Formula & Space group & Functional & Volume [Å³/atom] \\
\hline
PtRh3 & Pm-3m & rev-vdW-DF2 & 14.3 \\